DFT results

When BaZn3Ge2 [No. 12] is calculated with r²SCAN, the reflectance (450 nm) is 57 %, the reflectance (550 nm) is 56 %, the reflectance (633 nm) is 53 % and the reflectance (650 nm) is 53 %.
When MnNiPt3 [Cmcm] is calculated with r²SCAN, the plasma frequency is 3.87 eV, the rms Fermi velocity is 3.43 ×10⁵ m/s, the resistivity times mean free path is 13.8 ×10⁻¹⁶ Ω m², the lowest plasma frequency is 2.49 eV, the highest plasma frequency is 4.45 eV and the resistivity times mean free path along best axis is 10.6 ×10⁻¹⁶ Ω m².
We ran r2SCAN+U+rVV10 on RbMnBrCl2 [R-3m] and found that its nearest neighbours (Mn–Cl) is 2.53 Å, its nearest neighbours (Mn–Br) is 2.62 Å, its nearest neighbours (Rb–Br) is 3.63 Å and its nearest neighbours (Rb–Cl) is 3.63 Å.
We ran r²SCAN on La2ScPt4Al3 [No. 115] and found that its elastic constant (C11) is 145 GPa, its elastic constant (C12) is 85.6 GPa, its elastic constant (C13) is 105 GPa, its elastic constant (C33) is 156 GPa, its elastic constant (C44) is 30.2 GPa and its elastic constant (C66) is 9.6 GPa.
When Rb5NaBi2 [No. 194] is calculated with r2SCAN+rVV10, the electrons per atom (filled shells, Rb 4p) is 6.0, the band centre from the valence band top (filled shells, Rb 4p) is -12.23 eV, the electrons per atom (filled shells, Bi 6s) is 1.8, the band centre from the valence band top (filled shells, Bi 6s) is -9.07 eV, the electrons per atom (filled shells, Bi 6p) is 4.6 and the band centre from the valence band top (filled shells, Bi 6p) is -0.39 eV.
When NaCa4AgSn2 [No. 166] is calculated with r²SCAN, the nearest neighbours (Ca–Ag) is 3.09 Å, the nearest neighbours (Ca–Sn) is 3.20 Å and the nearest neighbours (Na–Ca) is 3.40 Å.
We ran r²SCAN on Ac2MgMnS5 [No. 36] and found that its Neel temperature is 42 K, its mean field temperature is 216 K, its Curie Weiss temperature is -225 K, its magnon bandwidth is 23 meV, its fastest magnon speed is 15 km/s and its slowest magnon speed is 0.85 km/s.
When V2OF5 [No. 1] is calculated with r2SCAN+U, the largest spin moment within a sphere is 1.45 μB.
When C13H19F2NO5 [No. 2] is calculated with r2SCAN+rVV10 shifted to the HSE06 gap, the refractive index at long wavelengths is 1.60, the electronic permittivity is 2.57, the refractive index at 589 nm is 1.63, the birefringence at long wavelengths is 0.238, the birefringence at 589 nm is 0.283 and the Abbe number is 26.
We ran r²SCAN on CrFeRh [No. 107] and found that its colour CIELAB (L*) is 83, its colour CIELAB (a*) is 3, its colour CIELAB (b*) is 3 and its colour CIELAB (C*) is 4.
We ran r2SCAN+rVV10 on RuAuSb6 [No. 12] and found that its mean Bader charge (Ru) is -0.49 e, its mean Bader charge (Au) is -0.67 e and its mean Bader charge (Sb) is 0.19 e.
When La2YSn2 [No. 127] is calculated with r²SCAN, the electrons per atom (filled shells, La 5d) is 2.2, the band centre from the Fermi level (filled shells, La 5d) is -1.57 eV, the electrons per atom (filled shells, La 4f) is 0.1, the band centre from the Fermi level (filled shells, La 4f) is -1.20 eV, the electrons per atom (filled shells, Y 4d) is 1.7 and the band centre from the Fermi level (filled shells, Y 4d) is -1.32 eV.
When MgWTe3O12 [No. 3] is calculated with r²SCAN, the distance to the next valence band is 1.14 eV.
We ran r2SCAN+U on MgFeVMo3O14 [P21] and found that its elastic constant (C11) is 92.3 GPa, its elastic constant (C12) is 53.9 GPa, its elastic constant (C13) is 45.6 GPa, its elastic constant (C22) is 136 GPa, its elastic constant (C23) is 43.3 GPa and its elastic constant (C33) is 69.4 GPa.
When RbIBrF [No. 160] is calculated with r2SCAN+rVV10, the nearest neighbours (I–F) is 2.21 Å, the nearest neighbours (I–Br) is 2.62 Å and the nearest neighbours (Rb–F) is 2.77 Å.
We ran r2SCAN+rVV10 on C14H10CuN2O11Sr [No. 2] and found that its quadrupole coupling size (Cu) is 60.4 MHz and its highest NQR line (Cu) is 30.6 MHz.
When TaNb2Mn8Al [No. 156] is calculated with r²SCAN, the plasma frequency is 1.50 eV, the rms Fermi velocity is 1.36 ×10⁵ m/s, the resistivity times mean free path is 32.9 ×10⁻¹⁶ Ω m², the lowest plasma frequency is 1.06 eV, the highest plasma frequency is 2.13 eV and the resistivity times mean free path along best axis is 17.6 ×10⁻¹⁶ Ω m².
We ran r²SCAN on ZnNiCr4S8 [No. 216] and found that its magnon bandwidth is 138 meV.
When Nd2Fe2O3Se2 [No. 139] is calculated with r2SCAN shifted to the HSE06 gap, the refractive index at 589 nm (across c) is 2.49 and the refractive index at 589 nm (along c) is 2.29.
We ran r²SCAN on SrAl2Ge2O8 [P-3] and found that its electron density of states mass is 0.45 m_e, its effective density of conduction states at 300 K is 7.5e+18 per cm³, its distance to the next conduction band is 2.08 eV, its hole mass is 11 m_e, its hole density of states mass is 15 m_e and its effective density of valence states at 300 K is 1.4e+21 per cm³.
When MgTaRuIr [No. 216] is calculated with r²SCAN, the energy of formation is -0.63 eV/atom.
When C10H8Er2N4O14S [No. 15] is calculated with r2SCAN+rVV10, the electron mass within layers is 6.0 m_e, the electron density of states mass is 12 m_e, the effective density of conduction states at 300 K is 1e+21 per cm³, the distance to the next conduction band is 0.00 eV, the hole mass is 4.5 m_e and the hole mass within layers is 3.1 m_e.
We ran r2SCAN+rVV10 on Tl2SnCl2F4 [No. 12] and found that its electron density of states mass is 0.86 m_e, its effective density of conduction states at 300 K is 2e+19 per cm³, its distance to the next conduction band is 1.49 eV, its hole mass is 1.9 m_e, its hole density of states mass is 5.1 m_e and its effective density of valence states at 300 K is 2.9e+20 per cm³.
When AuZr2O2 [No. 139] is calculated with r²SCAN, the volume is 14.9 Å³/atom.
When FeCoNi [No. 107] is calculated with r²SCAN (remark: elastically unstable), the density is 8.66 g/cm³.
When Nb2V4Zn3C3 [No. 15] is calculated with r²SCAN, the resistivity times mean free path along worst axis is 35.9 ×10⁻¹⁶ Ω m².
We ran r²SCAN on Li5TcO5 [No. 12] and found that its mean Bader charge (Li) is 0.89 e, its mean Bader charge (Tc) is 2.34 e and its mean Bader charge (O) is -1.36 e.
We ran r2SCAN+rVV10 on C9H16N2O3 [No. 2] and found that its nearest neighbours (H–O) is 1.01 Å, its nearest neighbours (C–H) is 1.09 Å, its nearest neighbours (C–O) is 1.25 Å, its nearest neighbours (C–N) is 1.34 Å and its nearest neighbours (C–C) is 1.37 Å.
When Cs3ScPu2Se6 [No. 12] is calculated with r2SCAN+rVV10, the site moments (Pu) is 4.82 μB.
When Cu3FeO6 [No. 65] is calculated with r2SCAN+U, the energy above hull is 71 meV/atom and the density is 5.78 g/cm³.
We ran r²SCAN on LiBaGaAs2 [No. 12] and found that its field gradient Vzz (Li) is 0.056 ×10²¹ V/m², its field gradient's asymmetry (Li) is 0.62, its quadrupole coupling size (Li) is 0.054 MHz, its highest NQR line (Li) is 0.029 MHz, its field gradient Vzz (Ba) is -5.36 ×10²¹ V/m² and its field gradient's asymmetry (Ba) is 0.66.
We ran r²SCAN on Zr2IrPd [No. 38] and found that its interband ε2 (0.5 eV) is 76, its interband ε2 (0.75 eV) is 50, its interband ε2 (1 eV) is 30, its interband ε2 (1.25 eV) is 26, its interband ε2 (1.5 eV) is 25 and its interband ε2 (2 eV) is 21.